Simulation summary

## m-zirconium dioxide, S_{O} center, charge +3, spin 1/2, on the O site with 3 Zr at a mean 2.09 Å, about C1 symmetry, nucleus: Zr with 6 O at 2.03 to 2.30 Å and 1 S at 2.98 Å, 2.98 Å from the atom with the most spin
DD-PBE0 on HSE06 geometries results
remark: this charge is never the stable one; the isotropic part lacks core polarization
axial ⁹¹Zr hyperfine coupling b (A∥ = a + 2b): -3.48 MHz

## HZO [Pc], C_{O}–Ta_{Hf} center, polar orthorhombic phase, Hf and Zr in alternate (001) planes, charge 0, spin 1/2, on the O site with 2 Hf and 1 Zr at a mean 2.11 Å, about C1 symmetry, nucleus: Zr with 6 O at 2.04 to 2.30 Å and 1 C at 2.26 Å, 2.26 Å from the atom with the most spin
DD-PBE0 on HSE06 geometries results
remark: hardly checked against measurements for such a metal; this charge is never the stable one; the isotropic part lacks core polarization
axial ⁹¹Zr hyperfine coupling b (A∥ = a + 2b): -1.38 MHz